Calculated properties

oxygen vacancy near the a-HfO<sub>2</sub>/a-InGaZnO<sub>4</sub> interface, 1.5 Å into the amorphous HfO2 from interface 2, total charge +2, reaction: among the atoms of H in the O vacancy + H on a nearby anion, a step that breaks Hf-O, Hf-O, Hf-O and O-H and forms Hf-O, Hf-O and O-H by r²SCAN (remark: one path at one site in one model; a more direct path may be much lower; only H's modes are counted, with one too many at the saddle; not checked against measurements) => zero-point correction to the forward barrier (with hydrogen) -0.074 eV, zero-point correction to the forward barrier (with deuterium) -0.053 eV, zero-point correction to the reverse barrier (with hydrogen) -0.072 eV, zero-point correction to the reverse barrier (with deuterium) -0.051 eV, zero-point correction to the reaction energy (with hydrogen) -0.002 eV, zero-point correction to the reaction energy (with deuterium) -0.002 eV
an isolated pair of neutral Si and Rb atoms, lowest electronic state found, relative to the separate atoms by scalar-relativistic ωB97M-V (remark: not checked against measurements) => interaction energy (1.1 Å apart) 77.53 eV, interaction energy (1.2 Å apart) 52.91 eV, interaction energy (1.3 Å apart) 35.99 eV, interaction energy (1.4 Å apart) 24.54 eV, interaction energy (1.5 Å apart) 16.84 eV, interaction energy (1.6 Å apart) 11.64 eV
ilmenite phase of LaGaO<sub>3</sub>, fully optimized at 0 GPa, R-3 space group by r²SCAN+rVV10 (remark: not checked against measurements; the ilmenite-type cell is probably only metastable; the ilmenite-type cell's phonons weren't tested) => shortest lattice constant 5.453 Å, middle lattice constant 5.453 Å, longest lattice constant 15.195 Å, volume per formula unit 65.23 Å³, largest displacement from an ideal site 0.20 Å
amorphous-phase InGaZnO<sub>4</sub>, O atom (bonded to 1 In and 2 Ga; 3.20 Å from the defect) at interstitial H (charge +1; as a hydroxyl; nearest metals Zn at 2.2 Å, Ga at 2.4 Å, In at 2.7 Å, Ga at 2.8 Å and In at 2.9 Å) by r²SCAN (remark: such values missed their lab check; a learned potential made the glass) => quadrupole coupling C_Q of ¹⁷O 5.21 MHz, field-gradient asymmetry η 0.70
fluorinated silicate glass (SiOF) containing 7 at.% F (Si<sub>36</sub>F<sub>8</sub>O<sub>68</sub> cell), reaction Si-F + NH3 → Si-NH2 + HF of one molecule with one Si-F bond, for one representative 1.58 Å bond, attacked Si with Si–F 1.58 Å and Si–O 1.61, 1.61 and 1.61 Å, leaving F bonded to 1 Si by r²SCAN+rVV10 (remark: the glass is a bond-switching model) => zero-point correction to the energy of the molecule beside the bond before it reacts (relative to the free gas and the empty glass) 0.13 eV, zero-point correction to the transition-state energy (relative to the free gas and the empty glass) 0.02 eV, zero-point correction to the reaction energy (from the free gas and the empty glass, with the by-product removed to the gas) -0.05 eV
fluorine-terminated wurtzite ZnO(0001) with 5.6 F/nm² in bridging sites, after HF adsorption at 3.7 molecules/nm², A = 1.08 nm² per surface cell by r²SCAN+rVV10 (remark: a rebuilt layer, which a real surface needn't reach; from a provisional projection; the polar slab has an unscreened field) => mean ICOHP of the intact back bonds to Zn before the modification (lifted surface O bonded to 1 H of the added atoms) -2.02 eV, mean ICOHP of the intact back bonds to Zn after the modification (lifted surface O bonded to 1 H of the added atoms) -1.71 eV
the gas-phase dissociative ionization e⁻ + GaH2Cl → GaH2 + Cl⁺ + 2 e⁻ by PBE0-D3(BJ)//ωB97X-D3(BJ) (remark: not checked against measurements) => thermochemical threshold energy at 0 K 17.48 eV
dissociative attachment of a free electron to SF<sub>4</sub>Cl (gas phase, products SF<sub>4</sub>⁻ and Cl) by CCSD(T)//ωB97X-D3(BJ) (remark: not checked against measurements) => thermochemical threshold energy at 0 K -1.35 eV
monoclinic ZrO2 (P21/c), interstitial C, charge +1, spin 1/2, about C1 symmetry, nucleus: O with 3 Zr at 2.02 to 2.13 Å, 2.56 Å from the atom with the most spin by PBEsol on HSE06 geometries (remark: this charge is never the stable one) => isotropic ¹⁷O hyperfine coupling a -6.98 MHz, axial ¹⁷O hyperfine coupling b (A∥ = a + 2b) -2.33 MHz, net spin on the atom (in its Voronoi cell) 0.015 electrons
CH<sub>2</sub>CCHC(CH<sub>2</sub>)OH(a) → CH<sub>2</sub>CCHC(CH<sub>2</sub>)O(a) + H(a) on the Mo(111) facet by optB88-vdW//rev-vdW-DF2 (remark: the same calculation in rev-vdW-DF2 missed its lab check) => activation barrier from the adsorbed reactant 0.18 eV, energy of the transition state relative to the gas-phase reactant -3.60 eV
amorphous Si2N2O with 1.7 NH2, 3.4 OH and 3.4 NH per nm², tricarbonyl(trimethylenemethane)ruthenium adsorbed, 1.18 nm² cell by transition-state theory on ωB97M-V//r²SCAN+rVV10 (remark: not checked against measurements; one patch of a glass that a learned potential made; the slab has a lower form) => Arrhenius activation energy of molecular desorption (250 °C) 0.66 eV, log10 of the rate constant of molecular desorption in s⁻¹ (150 °C) 9.3, log10 of the rate constant of molecular desorption in s⁻¹ (250 °C) 10.8, log10 of the rate constant of molecular desorption in s⁻¹ (350 °C) 11.8, log10 of the rate constant of molecular desorption in s⁻¹ (450 °C) 12.5
Ti5Si3 (P63/mcm), (10-10) surface, outer planes as cut: Ti2Si2/Ti2/Ti2/Si2 at depths of 0.0/1.6/2.2/2.5 Å by optB88-vdW//rev-vdW-DF2 (remark: not checked against measurements) => work function 4.11 eV [experimental value: Ti5Si3 (P63/mcm): work function = 3.71 eV]
gas-phase dissociative electron attachment e⁻ + SnMe(NMe2)2 → SnMe(NMe2) + NMe2⁻ by ωB97M-V//ωB97X-D3(BJ) (remark: not checked against measurements) => thermochemical threshold energy at 0 K 0.54 eV
dissociation of adsorbed NO into adsorbed N and O on Ir(111) by harmonic transition-state theory on RPBE//rev-vdW-DF2 => log10 of the forward rate constant in s⁻¹ (200 °C) -0.8, log10 of the forward rate constant in s⁻¹ (300 °C) 1.6, log10 of the forward rate constant in s⁻¹ (400 °C) 3.3, log10 of the backward rate constant in s⁻¹ (300 °C, per site at unit coverages) -5.0
[Cu(NH<sub>3</sub>)<sub>3</sub>(H<sub>2</sub>O)<sub>2</sub>]²⁺(aq) + NH<sub>3</sub>(aq) ⇌ [Cu(NH<sub>3</sub>)<sub>4</sub>(H<sub>2</sub>O)<sub>2</sub>]²⁺(aq) by r²SCAN-D4/SMD//B3LYP-D4 with no outer waters (remark: the same calculation in ωB97M-V/SMD missed its lab check; the method's mean absolute error on like measurements is 8.8 log units) => log10 of the binding constant at 25 °C 4.9
gaseous SiBr(NMe2)3, name: bromotris(dimethylamino)silane by ωB97M-V//ωB97X-D3(BJ) => change in the cation's energy on relaxing from the neutral's geometry -0.66 eV